Crystal	System	Functional	mag. moment on the I (atomic spheres, 20.59 fs) [μB]	mag. moment on the I (atomic spheres, 44.79 fs) [μB]	mag. moment on the I (atomic spheres, 73.39 fs) [μB]	mag. moment on the I (atomic spheres, 108.59 fs) [μB]	mag. moment on the I (atomic spheres, 159.19 fs) [μB]
H-terminated Si(111) (initially one H per surface Si) with 2.6 H atoms per nm² replaced by I	recoil ejection of I from the surface, one trajectory with 4.287 eV imparted along the outward normal to the topmost atom, I, held to the surface by 1 I-Si bond, 1.15 nm² surface cell at 0 K	r²SCAN molecular dynamics	0.00	0.00	0.00	0.00	0.41